Formula & Symmetry & Functional & Modulus of rigidity (G) [GPa] & Young's modulus [GPa] \\
\hline
HfC$_{2}$N$_{4}$ & P2/m, monoclinic & r2SCAN+rVV10 & 31 & 79 \\
AuPd$_{3}$S$_{4}$ & P4$_{2}$/m, tetragonal & DFT-r2SCAN & 28 & 79 \\
CsSbTeO$_{6}$ & Imma, orthorhombic & DFT-r2SCAN & 90 & 220 \\
Sn$_{2}$Pd$_{3}$RhGd$_{2}$ & P$\bar{4}$m2, tetragonal & DFT-PBE & 14.8 & 42 \\
palmierite-type Nb$_{2}$Ba$_{3}$O$_{8}$ & - & DFT-r2SCAN & 28 & 73 \\
TiZrB$_{4}$ & P6/mmm, hexagonal & DFT-PBE & 241 & 545 \\
HoNiO3 & Pnma & DFT-PBE & 72 & 192 \\
Mg$_{2}$YbB$_{6}$ & P6/mmm, hexagonal & DFT-r2SCAN & 119.1 & 282 \\